With r2SCAN with HSE06 band edges, we obtain for Ga-site Cu in β-Ga2O3 (4i site at (0.34, 0, 0.19), under the growth conditions most favorable for the defect) (remark: further charges may be stable) a formation energy with Fermi level in mid gap of 1.00 eV.

Calculations on antisite Ti on the Ge sublattice in TiGeO4 [P21/c, No. 14] (growth conditions giving the lowest defect formation energy) with r2SCAN with HSE06 band edges (remark: further charges may be stable) yield a formation energy with Fermi level at valence band top (charge +2) of -0.14 eV, a formation energy with Fermi level at valence band top (charge 0) of -0.04 eV and a formation energy with Fermi level at valence band top (charge -1) of 3.44 eV.

With r2SCAN with HSE06 band edges, we obtain for a Zn vacancy in Zn3(AsO4)2 [P21/c, No. 14] (Wyckoff position 4e at (0.02, 0.14, 0.61)) a transition level above valence band (+2/0) of 1.15 eV, a transition level below conduction band (+2/0) of 3.23 eV, a transition level above valence band (-1/-2) of 1.88 eV and a transition level below conduction band (-1/-2) of 2.50 eV.

With r2SCAN meta-GGA, we obtain for the W2N(10-10) surface [P63/mmc, No. 194] (terminated by W2N over W2N) a surface energy of 3.04 J/m2.

With r2SCAN meta-GGA, we obtain for the (111) surface of PdCu3N [Pm-3m] (ending in N over PdCu3 and, on the other side, ending in PdCu3 over N) a mean surface energy of 1.61 J/m² and a mean tensile surface stress averaged over directions of 1.5 N/m.

Calculations on a neutral Sn vacancy in Sn5Te7 [P-3m1, No. 164] (Wyckoff 1a, (x, y, z) = (0, 0, 0), Sn-rich chemical potentials) with r2SCAN+rVV10 yield a unrelaxed formation energy of 1.08 eV.

Calculations on Fe_i diffusion in diamond-cubic Si (1+ charge state, unpaired electrons: 3) with r2SCAN meta-GGA (remark: The lowest form's or the saddle's largest moves, in the smaller cell and then in HSE06, add up to over 0.8 Å, so HSE06's value is less sure) yield a migration barrier (in all three dimensions) of 0.60 eV.

Calculations on a neutral Sr vacancy in SrGaAlSe4 [P4/nbm, No. 125] (Sr-rich) with r2SCAN+rVV10 yield a formation energy of 7.67 eV.